DFT results

Ba3Mg2In9 in Immm
functional: r²SCAN
CIELAB lightness L*: 84
CIELAB a* (+ red, − green): -1
b* coordinate in CIELAB colour space: 0.00
C*: 1

Pd₆ZrSb in P4/mmm
functional: r²SCAN
CIELAB lightness L*: 81
CIELAB a* (+ red, − green): -3
b* coordinate in CIELAB colour space: -1
C*: 4

Zr₄CuTe₈ in F4̄3m
functional: r²SCAN+rVV10
CIELAB lightness L*: 63
CIELAB a* (+ red, − green): 4
b* coordinate in CIELAB colour space: 9
C*: 10

BaTe₅ in Cmmm
functional: r²SCAN+rVV10
CIELAB lightness L*: 84
CIELAB a* (+ red, − green): 2
b* coordinate in CIELAB colour space: 2
C*: 3

Zn₆RhBa₂ in P3̄m1
functional: r²SCAN
CIELAB lightness L*: 79
CIELAB a* (+ red, − green): 1
b* coordinate in CIELAB colour space: 1
C*: 1

AlIr₂NbLa in I4̄m2
functional: r²SCAN
CIELAB lightness L*: 74
CIELAB a* (+ red, − green): 0.00
b* coordinate in CIELAB colour space: 0.00
C*: 0.00

Pt6B in C2/c
functional: r²SCAN
CIELAB lightness L*: 86
CIELAB a* (+ red, − green): 0.00
b* coordinate in CIELAB colour space: 7
C*: 7

ZnPtNiSc in F4̄3m
functional: r²SCAN
CIELAB lightness L*: 77
CIELAB a* (+ red, − green): -1
b* coordinate in CIELAB colour space: 12
C*: 12

In₂Sc₃Te₆ in C2/m
functional: r²SCAN+rVV10
CIELAB lightness L*: 71
CIELAB a* (+ red, − green): -2
b* coordinate in CIELAB colour space: -1
C*: 3

Pt₈Ti in I4/mmm
functional: r²SCAN
CIELAB lightness L*: 85
CIELAB a* (+ red, − green): 1
b* coordinate in CIELAB colour space: -4
C*: 4

CuTl₃Te₂Se₆ in C2/m
functional: r²SCAN+rVV10
CIELAB lightness L*: 81
CIELAB a* (+ red, − green): 1
b* coordinate in CIELAB colour space: -1
C*: 2

AuRh₃Sc₄ in P4/mmm
functional: r²SCAN
CIELAB lightness L*: 72
CIELAB a* (+ red, − green): 11
b* coordinate in CIELAB colour space: 18
C*: 21

Pd₁₂Ca₂P₇ in P3̄
functional: r²SCAN
CIELAB lightness L*: 77
CIELAB a* (+ red, − green): -1
b* coordinate in CIELAB colour space: 10
C*: 10

La₂PTe in R3̄m
functional: r²SCAN+rVV10
CIELAB lightness L*: 58
CIELAB a* (+ red, − green): -8
b* coordinate in CIELAB colour space: -3
C*: 8

TiV2Ir9 in P4/mmm
functional: r²SCAN
CIELAB lightness L*: 85
CIELAB a* (+ red, − green): 1
b* coordinate in CIELAB colour space: -3
C*: 3

NiPt₂Ge in I4/mcm
functional: r²SCAN
CIELAB lightness L*: 85
CIELAB a* (+ red, − green): -2
b* coordinate in CIELAB colour space: 5
C*: 5

InZnMg₂ in I4/mmm
functional: r²SCAN
CIELAB lightness L*: 92
CIELAB a* (+ red, − green): -3
b* coordinate in CIELAB colour space: -3
C*: 4

ZnTi₃N in P6₃/mmc
functional: r²SCAN
CIELAB lightness L*: 80
CIELAB a* (+ red, − green): -4
b* coordinate in CIELAB colour space: 4
C*: 6

BiAu₅Pd₆ in Immm
functional: r²SCAN
CIELAB lightness L*: 82
CIELAB a* (+ red, − green): 1
b* coordinate in CIELAB colour space: 5
C*: 5

Sn₂Cu₂Ba in P4/nmm
functional: r²SCAN
CIELAB lightness L*: 71
CIELAB a* (+ red, − green): 12
b* coordinate in CIELAB colour space: 3
C*: 12

AuAgZr₆ in Pm3̄
functional: r²SCAN
CIELAB lightness L*: 86
CIELAB a* (+ red, − green): 0.00
b* coordinate in CIELAB colour space: 6
C*: 6

MnCu₃Se₄ in P4̄3m
functional: r²SCAN
CIELAB lightness L*: 57
CIELAB a* (+ red, − green): -13
b* coordinate in CIELAB colour space: 0.00
C*: 13

IrInGa in Pnma
functional: r²SCAN
CIELAB lightness L*: 75
CIELAB a* (+ red, − green): -1
b* coordinate in CIELAB colour space: 3
C*: 3

VHfBa₂S₆ in Fm3̄m
functional: r²SCAN
CIELAB lightness L*: 61
CIELAB a* (+ red, − green): -2
b* coordinate in CIELAB colour space: -4
C*: 4